Computed values

[DFT (PBEsol)] Ce2Ni2Sn intermetallic (Immm, no. 71), (001) slab, 3.9 Å film: net magnetization = 0.42 μB/atom
[DFT (PBEsol)] Co2PtNi2 intermetallic, (110)-oriented film, about 7 Å thick (on the ordered crystal's own axes): net magnetization = 1.02 μB/atom
[DFT (PBEsol)] VGeSb, (100)-oriented film, about 7 Å thick (on the ordered crystal's own axes), with Nb for the outermost V: net magnetization = 0.04 μB/atom
[r2SCAN+rVV10] magnesium tin iron fluoride (MgSnFeF6) (C2, no. 5), (100) slab, 5.3 Å film: net magnetization = 0.44 μB/atom
[r2SCAN+D3(BJ)] barium molybdenum fluoride (BaMo2F8) (Immm, no. 71), (010) slab, 8.3 Å film (remark: not the ground state): net magnetization = 0.55 μB/atom
[DFT (PBEsol)] Cu2MnGeTe4 (Fmm2, no. 42): net magnetization = 0.55 μB/atom
[r2SCAN+rVV10] MnNiSn intermetallic (F-43m, no. 216), (110) slab, 4.1 Å film: net magnetization = 1.45 μB/atom
[DFT (PBEsol)] Ni5Cu intermetallic (P4/mmm, no. 123): net magnetization = 0.47 μB/atom
[r2SCAN meta-GGA] FeCo4Pt intermetallic (P6/mmm, no. 191): net magnetization = 1.80 μB/atom
[DFT (PBEsol)] RhNi3Ag2 intermetallic (P1, no. 1) (remark: doubtful: the cells may differ in a second way, such as a distortion that only some of them made, so their differences needn't come from the stated change): net magnetization = 0.32 μB/atom
[DFT-LDA] NbMn2S6 (C2/m), sheet, 1 layer: net magnetization = 0.56 μB/atom
[HSE06 hybrid DFT] zircon gadolinium vanadate, (100) slab, 3.6 Å film: net magnetization = 1.17 μB/atom
[DFT (PBEsol)] vanadium tantalum oxide (VTaO4) (P21/c, no. 14), (001) slab, 5.0 Å film: net magnetization = 0.33 μB/atom
[WC] magnesium manganese telluride (MgMnTe2) (P-4m2, no. 115) (remark: not the ground state): net magnetization = 1.25 μB/atom
[HSE12s] CoCu6 intermetallic (R-3, no. 148): net magnetization = 0.29 μB/atom
[r2SCAN meta-GGA] manganese palladium telluride (MnPdTe4) (C2/m, no. 12), (010) slab, 4.0 Å film: net magnetization = 0.83 μB/atom